DFT results

We ran PET-OMat-S (machine-learned potential) on Cd3Zn3S5Se (Cm) and found that its E$_f$ is -0.70 eV/atom.

When zinc blende NbN is calculated with SCAN (remark: doubtful: it includes the strain energy of another functional's geometry), the E$_f$ is -0.87 eV/atom. As measured, NbN (hexagonal) has a formation enthalpy of -55.9 kcal/mol (298 K).

We ran GGA-PBEsol on InSc$_3$N$_4$ (No. 12) (ordered, space group C2/m, 46% unlike pairs) and found that its E$_f$ is -1.47 eV/atom.

When D022 Al$_3$Ti (No. 139) is calculated with LDA+SOC (remark: doubtful: it includes the strain energy of another functional's geometry), the E$_f$ is -0.41 eV/atom. In experiments on Al3Ti (I4/mmm), the formation enthalpy is -34 kcal/mol.